compound; case; functional; remark; result
bare α-quartz SiO2(0001), closed by siloxane bridges; reaction Ta(NMe2)5 → Ta(NMe2)4* + NMe2* (dissociative adsorption), 1.44 nm² cell; RPBE//r²SCAN+rVV10; "r2SCAN+rVV10 missed its lab check on barriers; may be largely strain"; "activation energy from the adsorbed state 4.86 eV; saddle-point energy relative to the reactant asymptote 5.30 eV; effective barrier (largest climb from any state to a later one along the reaction path) 5.30 eV"
β-Si3N4(0001) surface with 6.0 Si-H and 6.0 NH groups per nm²; etch step (*N)2(*NH)SiH + H2O(g) → (*N)2SiH(OH)···*NH2 (H2O adding across the Si-N back bond (to *NH)), cell area 1.50 nm²; HSE06-D3(BJ)//r²SCAN+rVV10 with a CCSD(T) cluster correction; r2SCAN+rVV10 missed its lab check on barriers; "activation energy from the adsorbed state 1.73 eV; saddle-point energy relative to the separated-reactant asymptote 1.36 eV; Ea,rev 0.77 eV; effective barrier (largest energy rise from an earlier to a later state along the pathway) 1.73 eV"